With transition-state theory on rev-vdW-DF2//r2SCAN+rVV10, we obtain for the reaction O-H* + MoCl5 → O-MoCl4* + HCl at a full inhibitor layer of 2,2,6,6-tetramethyl-3,5-heptanedione (enol) (bound by Hthd + OH* → C11H19O2* + H2O; 1.4 per nm²) on amorphous SiO2 film surface with an areal OH density of 4.1/nm² (supercell area 1.45 nm², p_gas = 10 Pa) (remark: not checked against measurements; one patch of a glass that a learned potential made; the reference layer relaxed to a lower form; the slab has a lower form; with estimated vibrations) a Arrhenius activation energy of the reaction from the adsorbed state (400 °C) of 1.03 eV, a log10 of the rate constant of the reaction from the adsorbed state in s⁻¹ (400 °C) of 3.5, a log10 of the reverse rate constant in s⁻¹ (400 °C) of 10.3 and a log10 of the reaction probability per collision (400 °C) of -9.8. Calculations on the reaction N-H* + Mo(NMe2)4 → N-Mo(NMe2)3* + HNMe2 (Mo(NMe2)4 = tetrakis(dimethylamido)molybdenum) on amorphous Si3N4 with 4.3 NH2 and 4.3 NH per nm² (1.16 nm² cell, gas at 10 Pa) with transition-state theory on optB88-vdW//r2SCAN+rVV10 (remark: r2SCAN+rVV10 missed its lab check on sticking probabilities; its edge-sharing tetrahedra may be unusually reactive; one patch of a glass that a learned potential made; the adsorbed and transition states count from slightly different forms of the surface; the slab has a lower form) yield a Arrhenius activation energy of the reaction from the adsorbed state (250 °C) of 0.67 eV and a log10 of the rate constant of the reaction from the adsorbed state in s⁻¹ (250 °C) of 5.5. With transition-state theory on optB88-vdW//r2SCAN+rVV10, we obtain for the reaction O-H* + MoO2Cl2 → O-MoO2Cl* + HCl at a full inhibitor layer of hexamethyldisilazane (bound by SiMe3(NHSiMe3) + H* → SiC3H9* + SiC3H11N; 2.7 per nm²), less one molecule per cell, on amorphous Al2O3 film surface with an areal OH density of 7.2/nm² (supercell area 1.11 nm², p_gas = 10 Pa) (remark: not checked against measurements; one patch of a glass that a learned potential made; the slab has a lower form; with estimated vibrations) a Arrhenius activation energy of the reaction from the adsorbed state (400 °C) of 1.13 eV, a log10 of the rate constant of the reaction from the adsorbed state in s⁻¹ (400 °C) of 4.7, a log10 of the reverse rate constant in s⁻¹ (400 °C) of 8.0, a Arrhenius activation energy of desorption of the gaseous product (400 °C) of 0.41 eV, a log10 of the rate constant of desorption of the gaseous product in s⁻¹ (400 °C) of 12.5 and a log10 of the reaction probability per collision (400 °C) of -4.1. With transition-state theory on r2SCAN+rVV10, we obtain for the reaction HfCl4 → HfCl3* + Cl* at a full inhibitor layer of trichloro(propyl)silane (bound by Si(nPr)Cl3 → SiC3H7Cl* + 2 Cl*; 1.3 per nm²) on bare Ru(0001) slab (supercell area 1.57 nm², p_gas = 10 Pa) (remark: not checked against measurements; a higher saddle may lie on the way; the inhibitors move aside, over an unknown barrier; with estimated vibrations) a Arrhenius activation energy of the reaction from the adsorbed state (250 °C) of 0.35 eV, a log10 of the prefactor of the reaction from the adsorbed state in s⁻¹ (250 °C) of 13.1, a log10 of the rate constant of the reaction from the adsorbed state in s⁻¹ (250 °C) of 9.8, a log10 of the reverse rate constant in s⁻¹ (250 °C) of 5.5 and a log10 of the forward rate per site in s⁻¹, ignoring the reverse reaction (250 °C) of 4.1.